[HSE06 ΔSCF on r2SCAN+rVV10 geometries] clean β-Si3N4(10-10) surface, surface N atom (bonded to 2 Si, and to Hf of the adsorbate; level with the adsorbate-free surface's top heavy atom; one of 2 alike) beside reacted HfCl4 (split into Cl2Hf (on N and Si) and 2 × Cl (on Si)), coverage = 0.76/nm2 (remark: its lab check passed, but had no case like this; other products may be lower): BE(N 1s) relative to E_vac of the surface prior to adsorption (single-line experimental calibration) = 403.21 eV, EB(N 1s) − EB(substrate N 1s) = -0.38 eV
[RPBE ΔSCF on r2SCAN+rVV10 geometries] Ru(0001) surface with a 1/4 ML p(2×2) oxygen adlayer in hcp hollow sites, N atom (in C6H18N3Sn; bonded to 2 C and Sn, and to Ru of the surface) of reacted Sn(NMe2)4 (split into C6H18N3Sn (on Ru) and C2H6N (on Ru)), coverage = 0.99/nm2 (remark: its lab check passed, but had no case like this; other products may be lower): Fermi-referenced N 1s XPS binding energy calibrated to a single measured peak = 398.08 eV
[r2SCAN ΔSCF on r2SCAN+rVV10 geometries] clean (100)-oriented TiN surface, N atom (bonded to H, C and N) of intact adsorbed benzotriazole, coverage = 0.86/nm2 (remark: its lab check passed, but had no case like this): Fermi-referenced N 1s XPS binding energy calibrated to a single measured peak = 401.18 eV, EB(N 1s) − EB(substrate N 1s) = 3.97 eV, initial-state contribution to the N 1s core-level shift relative to the substrate peak = 3.21 eV, N 1s XPS shift due to final-state effects, measured from the substrate's own peak = 0.76 eV
[r2SCAN ΔSCF on r2SCAN+rVV10 geometries] amorphous SiO2 bearing 4.1 OH groups per square nanometer, N atom (in C6H20AlN3; bonded to H, 2 C and Al) of reacted Al(NMe2)3 (turned into C6H20AlN3 (with H2 from the slab, on O)), coverage = 0.69/nm2 (remark: its lab check passed, but had no case like this; one small patch, and a learned potential made the glass; the surface is metastable, as it has a lower form; other products may be lower): BE(N 1s) relative to E_vac of the surface prior to adsorption (single-line experimental calibration) = 406.71 eV
[r2SCAN ΔSCF on r2SCAN+rVV10 geometries] hydroxylated m-HfO2(001) at a bridging OH coverage of 7.6 nm⁻², N atom (in C6H18HfN3; bonded to 2 C and Hf; one of 2 alike) of the adsorbed product of the step O-H* + Hf(NMe2)4 → O-Hf(NMe2)3* + HNMe2, coverage = 0.95/nm2 (remark: its lab check passed, but had no case like this; the product may have lower forms): BE(N 1s) relative to E_vac of the surface prior to adsorption (single-line experimental calibration) = 402.43 eV
[r2SCAN ΔSCF on r2SCAN+rVV10 geometries] unpassivated silicon (100) in the p(2×2) tilted-dimer structure, N atom (in C4H13N2Si; bonded to 2 C and Si, and to Si of the surface) of reacted SiH(NMe2)3 (split into C4H13N2Si (on Si) and C2H6N (on Si)), coverage = 0.85/nm2 (remark: its lab check passed, but had no case like this; other products may be lower): BE(N 1s) relative to E_vac of the surface prior to adsorption (single-line experimental calibration) = 405.25 eV
[PBEsol ΔSCF on r2SCAN+rVV10 geometries] clean (110)-oriented NiAl surface, N atom (bonded to 3 C and Al) of intact adsorbed AlH3(NMe3), coverage = 1.08/nm2 (remark: its lab check passed, but had no case like this; the hole is probably overscreened in this small cell): Fermi-referenced N 1s XPS binding energy calibrated to a single measured peak = 401.56 eV
[RPBE ΔSCF on r2SCAN+rVV10 geometries] bare Rh(111) slab, N atom (bonded to N, and to Rh of the surface) of intact adsorbed N2, coverage = 1.01/nm2: Fermi-referenced N 1s XPS binding energy calibrated to a single measured peak = 400.32 eV
[r2SCAN ΔSCF on r2SCAN+rVV10 geometries] hydroxylated m-ZrO2(-111) at a bridging OH coverage of 4.5 nm⁻², N atom (in C12H33HfN4; bonded to H, 2 C and Hf; donating an H bond to O) of reacted Hf(NEtMe)4 (turned into C12H33HfN4 (with H from the slab, on O and Zr)), coverage = 0.75/nm2 (remark: its lab check passed, but had no case like this; other products may be lower): BE(N 1s) relative to E_vac of the surface prior to adsorption (single-line experimental calibration) = 403.85 eV
[HSE06 ΔSCF] SiO2-on-silicon system with (001) substrate orientation, added N atom (bonded to 2 H at 1.01 Å and 1 Si at 1.72 Å; 0.6 Å into the amorphous SiO2 from the interface) at a Si dangling bond (backed by three Si, a model of the Pb1 centre) with added NH2 (charge 0; 0.6 Å into the amorphous SiO2 from the interface) in a stack (remark: atoms' shifts narrowly missed their lab check; one small model of the interface): Si-VBM-referenced N 1s binding energy Eb with single-line calibration to experiment = 397.41 eV
[r2SCAN ΔSCF on r2SCAN+rVV10 geometries] bare Ir(111) slab, N atom (in H3N2; bonded to 2 H and N, and to Ir of the surface) of the adsorbed product of the step N2H4 → NHNH2* + H* (N2H4 dissociates at a bond to H), coverage = 0.98/nm2 (remark: the product may have lower forms): Fermi-referenced N 1s XPS binding energy calibrated to a single measured peak = 400.76 eV
[RPBE ΔSCF on r2SCAN+rVV10 geometries] bare W(110) slab, N atom (in C6H17N3Si; bonded to 2 C and Si) of reacted SiH(NMe2)3 (split into C6H18N3Si (on W) and H (on W)), coverage = 0.88/nm2 (remark: its lab check passed, but had no case like this; other products may be lower; the hole is probably overscreened in this small cell): Fermi-referenced N 1s XPS binding energy calibrated to a single measured peak = 398.54 eV